formula; space group; case; theory; remark; electron affinity (EA) [eV]; experimental value
orthorhombic CdTe (cadmium telluride); No. 59; (100) facet, 11.5-Å-thick slab; DFT (PBEsol); -; 4.0; CdTe (F-43m): electron affinity 4.28 eV (p-type)
(001)-oriented orthorhombic Pb3S2Se surface; No. 71; 12.7-Å-thick slab; HISS; -; 3.2; -
monoclinic HfSeTe; No. 8; sheet, 2-layer stack; HSEsol; doubtful: this k-mesh is coarse for a metal; 4.8; -
(100)-oriented tetragonal Hg2SnSiAs4 surface; No. 82; 12.0-Å-thick slab; hybrid DFT (HSE06); -; 4.2; -
trigonal YSiTe3; No. 162; sheet, 2-layer stack; LDA+SOC; -; 5.0; -
(100)-oriented orthorhombic MgZnSe2 surface; No. 31; 8.2-Å-thick slab; hybrid DFT (HSE06); -; 3.3; -
(010)-oriented monoclinic CdHg4ZnS6 surface; No. 8; 12.2-Å-thick slab; hybrid DFT (HSE06); -; 4.7; -
(010)-oriented monoclinic Al2NP surface; No. 8; 3.5-Å-thick slab; DFT (r2SCAN); -; 3.0; -
monoclinic SnPtS2Se2; No. 8; sheet, 4-layer stack; r²SCAN+D3(BJ); doubtful; 4.7; -
Sn3SeTe2; P-3m1; (11-20) surface, 4.4 Å film; DFT (r2SCAN); -; 3.7; -
(110)-oriented orthorhombic SnSTe surface; No. 74; 11.1-Å-thick slab; DFT (PBEsol); -; 5.3; -
In8Te3Se3S2; -; sheet; DFT (PBEsol); -; 4.2; -
ScPS4 (scandium thiophosphate); -; neutral missing sulfur atom (site 4 of 4) in a sheet, supercell size: 36 atoms; DFT (r2SCAN); doubtful; 4.5; -
(010)-oriented orthorhombic Li5ReN4 surface; No. 59; 13.4-Å-thick slab; DFT (PBEsol); -; 1.6; -
Li2TiN2; P-3m1; (11-20) surface, 7.6 Å film; rev-vdW-DF2; -; 3.1; -
tetragonal AlN (aluminum nitride); No. 136; (110) facet, 16.8-Å-thick slab; DFT (PBEsol); -; 3.4; AlN (phase not stated): electron affinity 1.9 eV (clean surface, approximate)
(100)-oriented orthorhombic Cd3Zn2S2Te3 surface; No. 44; 6.4-Å-thick slab; HISS; -; 3.6; -
(010)-oriented orthorhombic Ca3Cu2O5 surface; No. 71; 5.7-Å-thick slab; DFT (PBEsol); -; 3.7; -
orthorhombic CoTeO3 (cobalt tellurite); No. 62; (001) facet, 10.5-Å-thick slab; DFT (PBEsol); not the ground state; 4.5; -
(110)-oriented monoclinic La3NTeSe surface; No. 11; 3.8-Å-thick slab; hybrid DFT (HSE06); -; 2.5; -
(11-20)-oriented trigonal SrPtWO6 surface; No. 149; 10.5-Å-thick slab; hybrid DFT (HSE06); doubtful: a missing or small moment may come from starting with too little spin, or none; 5.1; -
monoclinic Mo2S3Te; No. 10; sheet, 2-layer stack; r²SCAN+D3(BJ)+SOC; -; 3.6; -
(101)-oriented tetragonal Rb2PdBr4Cl2 surface; No. 139; 17.6-Å-thick slab; DFT (r2SCAN); -; 5.6; -
(100)-oriented tetragonal SrAgTeF surface; No. 129; 8.6-Å-thick slab; HISS; -; 2.1; -